First-principles data

rock-salt calcium oxide, hole carriers; r2SCAN + spin-orbit coupling; Seebeck coefficient at 900 K and a carrier concentration of 1e+18 cm⁻³ 823 μV/K; Seebeck coefficient at 900 K and a carrier concentration of 1e+19 cm⁻³ 625 μV/K; Seebeck coefficient at 900 K and a carrier concentration of 1e+20 cm⁻³ 428 μV/K; Seebeck coefficient at 900 K and a carrier concentration of 1e+21 cm⁻³ 241 μV/K
Al<sub>8</sub>SbAs<sub>7</sub> (F-43m); DFT (r2SCAN); large-polaron binding energy for holes 13 meV; Fröhlich binding energy for electrons 9 meV
YTiO<sub>3</sub> (yttrium titanium oxide) (Cc), at 300 K; r2SCAN+U; phonon frequency below which 50% of the heat is carried 61 cm⁻¹; phonon frequency below which 90% of the heat is carried 152 cm⁻¹
zinc nitrate (R-3); DFT (r2SCAN); average on-site force constant of Zn 114 N/m; average on-site force constant of N 949 N/m; average on-site force constant of O 397 N/m